Simulation summary

bare monoclinic ZrO2(-111), Cl atom (in Cl2Hf; bonded to Hf) of the adsorbed product of the step HfCl3* → HfCl2* + Cl* (earlier: HfCl4 dissociates at its bond to Cl), coverage 0.75 per nm²
functional: PBEsol ΔSCF on r2SCAN+rVV10 geometries
remark: its lab check passed, but had no case like this; the product may have lower forms
core-level Cl 2p3/2 binding energy (from the vacuum level of the adsorbate-free surface, calibrated to one measured line): 204.03 eV

α-cristobalite SiO2(101) with 4.9 single silanols per nm², Cl atom (in Cl2HOSi; bonded to Si; one of 2 alike) of the adsorbed product of the step O-SiCl3* + H2O → O-SiCl2(OH)* + HCl (earlier: SiCl4 binds at O-H and loses Cl as HCl), coverage 0.61 per nm²
functional: HSE06 ΔSCF on r2SCAN+rVV10 geometries
remark: its lab check passed, but had no case like this; the product may have lower forms
core-level Cl 2p3/2 binding energy (from the vacuum level of the adsorbate-free surface, calibrated to one measured line): 205.91 eV